Compound & Space group & Case & Functional & Remark & Result \\
\hline
CH3C(CH)CH adsorbed on W(110) & - & - & r2SCAN+rVV10//rev-vdW-DF2 & the same calculation in rev-vdW-DF2 missed its lab check & E$_{form}$ using CH$_{4}$ gas and H$_{2}$ gas as references 2.03 eV \\
Ti at the (10-13)[1-210] symmetric tilt grain boundary in hcp Ru & - & one solute atom per 0.67 nm² & PBEsol & only its sign in r2SCAN was checked against measurements & free-surface minus interface segregation energy per solute atom (Rice-Wang, negative = embrittling), with the most stable site on either fracture surface -0.26 eV \\
sphalerite-structure GaN:(Ca,Ti) with 25 at.% Ca and 25 at.% Ti relative to all cations & - & stress-free, one quasi-random Ga24Ca12Ti12N48 cell & r2SCAN+rVV10 & - & volume per cation site 25.91 Å3 \\
N on O's site in amorphous In-Zn oxide (In:Zn = 2:1) & - & at an O site originally bonded to Zn at 2.07 Å, Zn at 2.10 Å, In at 2.17 Å, In at 2.32 Å & HSE06 (relaxed in HSE06) & a learned potential made the glass; not checked against measurements, and a related check on crystals missed; one site in one model & E$_{c}$ − ε(+1/0) 0.39 eV; E$_{c}$ − ε(0/-1) 0.42 eV; ε(+1/-1) − E$_{v}$ 1.56 eV; ε(+1/0) − E$_{v}$ 1.58 eV; ε(0/-1) − E$_{v}$ 1.55 eV \\
C$_{2}$H$_{5}$* dissociation to CH$_{3}$CH* + H* on the Al$_{3}$Sc(111) surface exposing both Al and Sc & - & - & rev-vdW-DF2 & - & length of the breaking C-H bond in the transition state 1.61 Å; ν‡ (magnitude of the imaginary frequency, fixed slab) 1121 cm⁻¹; net Bader charge of the adsorbate at the transition state -1.43 e; zero-point energy contribution to the forward activation barrier -0.16 eV \\
Cu & Fm$\bar{3}$m, No. 225 & atomic chlorine adsorbed on the (100) surface, unreconstructed, with the step along [011], on the vicinal (9 -1 1) surface with terraces 11.4 Å wide, one Cl per 7.6 Å of step, with Cl at the step, bonded to 2 Cu of the step's edge & r2SCAN+rVV10 on rescaled PBEsol geometries & not checked against measurements & ΔE vs. lowest-energy terrace site -0.11 eV \\
gaseous CdCl & - & name: cadmium monochloride & PBE0-D3(BJ)//ωB97X-D3(BJ) & not checked against measurements & vertical ionisation energy (VIE) 8.73 eV; first adiabatic ionization energy 8.66 eV; vertical electron affinity 1.99 eV; EA (adiabatic) 2.24 eV; E(neutral) − E(anion) at the anion's equilibrium geometry 2.56 eV \\
gaseous SiF2Cl & - & name: chlorodifluorosilyl radical & ωB97M-V//ωB97X-D3(BJ) & not checked against measurements & vertical ionisation energy (VIE) 9.87 eV; vertical electron affinity 1.82 eV; E(neutral) − E(anion) at the anion's equilibrium geometry 3.55 eV \\
asymmetric 26.5° grain boundary (7 -12 4)/(-13 -6 2) (Σ19) in CsCl-type RuAl & - & - & r2SCAN + Landauer transport & this method missed its lab check on pure metals' clean boundaries; a form of nearly equal energy has another resistance & ASR (area-specific resistance) 1.31 fΩ m²; ⟨R⟩ for electrons impinging from the (7 $\bar{1}$2 4) grain 64.0 %; ⟨R⟩ for electrons impinging from the ($\bar{1}$3 $\bar{6}$ 2) grain 63.3 %; Landauer conductance divided by cross-sectional area 0.4873 ×10¹⁵ S/m² \\
InGaZnO$_{4}$ in a low-density amorphous state at 5.53 g/cm³ & - & Ga atom (bonded to 5 O; 3.73 Å from the defect) at an O vacancy (charge 0; the missing O was bonded to 1 Ga and 3 Zn; nearest metals Zn at 1.7 Å, Ga at 1.8 Å, Zn at 2.2 Å, Zn at 3.3 Å and Zn at 3.5 Å) & HSE06 on r2SCAN geometries & such values missed their lab check; a learned potential made the glass & ⁷¹Ga C_Q -11.1 MHz \\
amorphous 4:2:3 indium-gallium-zinc oxide & - & O atom (neighbours Ga at 1.81 Å (which has 4 O), Ga at 1.85 Å (4 O), Zn at 2.13 Å (4 O), In at 2.35 Å (6 O); 3.1 Å from the defect) at an O vacancy (charge +2; the missing O was bonded to 1 In, 1 Ga and 2 Zn; nearest metals Zn at 2.3 Å, Zn at 2.3 Å, Ga at 2.9 Å, Ga at 3.2 Å and In at 3.7 Å) & r2SCAN ΔSCF & not checked against measurements; a learned potential made the glass; includes a lasting rearrangement of the glass; without the cell's charged background, about 0.2 eV higher per unit of positive charge & ΔE$_{B}$(O 1s) with respect to the pristine-film O average 1.24 eV \\
decomposition of adsorbed Ti(cyclo[CCHCHCHCHCH]) to an adsorbed titanium atom and adsorbed cyclo[CCHCHCHCHCH] on the aluminum-terminated (110) surface of Al$_{3}$Ti & - & - & harmonic transition-state theory on RPBE//rev-vdW-DF2 & the saddle has no imaginary mode on a rigid slab; the program warned about an electronic state & base-10 logarithm of the forward reaction rate constant in s⁻¹ at 200 °C -3.7; base-10 logarithm of the forward reaction rate constant in s⁻¹ at 300 °C -0.7; base-10 logarithm of the forward reaction rate constant in s⁻¹ at 400 °C 1.5; log10 of the reverse rate constant in s⁻¹ at 300 °C, per site at unit coverages 9.1 \\